Compound  Case  Theory  Remark  C 1s binding energy (referenced to the vacuum level of the adsorbate-free surface, calibrated to one measured line) [eV]
β-Si3N4 (0001) surface without adsorbates  C atom (in C2F2; bonded to C and F, and to Si of the surface) of reacted hexafluorobutadiene (split into C2F3 (on N and Si), C2F2 (on N and Si) and F (on Si)), θ = 0.67 nm⁻²  r2SCAN ΔSCF on r2SCAN+rVV10 geometries  its lab check passed, but had no case like this; the surface is metastable, as it has a lower form; other products may be lower  291.33
AlN(0001) with a 3:4 ratio of adsorbed F to top-layer Al  C atom (bonded to 3 H and N; C-N 1.52 Å) of intact adsorbed SiMe3(NMe2), θ = 1.00 nm⁻²  HSE06 ΔSCF on r2SCAN+rVV10 geometries  its lab check passed, but had no case like this; the slab has an unscreened polarization field; the slab's own field lowers the top's lines by roughly 0.55 eV against the substrate's; a bond of the surface opens  290.95